Computed values

phonons alone in PBEsol, with the spins held in order, at 300 K predicts that ZrZn2 (P63/mmc, no. 194) has a phonon-limited mean free path of electrons at 300 K of 3.0 nm and a phonon-limited resistivity at 300 K of 65.67 μΩ cm.
phonons alone in PBEsol, with the spins held in order, at 300 K gives Fe5GeB2 (I4/mcm, no. 140) a phonon-limited mean free path of electrons at 300 K of 3.2 nm and a phonon-limited resistivity at 300 K of 61.49 μΩ cm.
phonons alone in PBEsol, with the spins held in order, at 300 K gives MnNi5 (Cmmm, no. 65) a phonon-limited mean free path of electrons at 300 K of 22.2 nm and a phonon-limited resistivity at 300 K of 6.20 μΩ cm.
phonons alone in PBEsol, with the spins held in order, at 300 K gives YHf2Co9 (R-3m, no. 166) a phonon-limited mean free path of electrons at 300 K of 5.4 nm and a phonon-limited resistivity at 300 K of 63.28 μΩ cm.
phonons alone in PBEsol, with the spins held in order, at 300 K predicts that Fe3B4 (Immm, no. 71) has a phonon-limited mean free path of electrons at 300 K of 4.2 nm and a phonon-limited resistivity at 300 K of 41.95 μΩ cm.
phonons alone in PBEsol, with the spins held in order, at 300 K gives η-Mn3N2 (I4/mmm) (remark: relaxed again to a volume 13% smaller than its try's) a phonon-limited mean free path of electrons at 300 K of 2.3 nm and a phonon-limited resistivity at 300 K of 62.27 μΩ cm.
phonons alone in PBEsol, with the spins held in order, at 300 K predicts that Co5Cu (Amm2, no. 38) has a phonon-limited mean free path of electrons at 300 K of 49.9 nm and a phonon-limited resistivity at 300 K of 3.10 μΩ cm.
phonons alone in PBEsol, with the spins held in order, at 300 K gives Mg3MnNi8 (R3m, no. 160) a phonon-limited mean free path of electrons at 300 K of 6.9 nm and a phonon-limited resistivity at 300 K of 18.97 μΩ cm.
phonons alone in PBEsol, with the spins held in order, at 300 K predicts that MnGaGe (P4/nmm, no. 129) (remark: relaxed again to a volume 8% smaller than its try's) has a phonon-limited mean free path of electrons at 300 K of 2.1 nm and a phonon-limited resistivity at 300 K of 87.84 μΩ cm.
phonons alone in PBEsol, with the spins held in order, at 300 K gives Co2TiGe (Fm-3m) a phonon-limited mean free path of electrons at 300 K of 6.31 nm and a phonon-limited resistivity at 300 K of 42.03 μΩ cm.